Calculated properties

monoclinic LaTaO4 in P21/c was studied in MS-PBEl (remark: doubtful: it includes the strain energy of another functional's geometry), where its energy relative to the Pbca structure equals -17.61 meV/atom.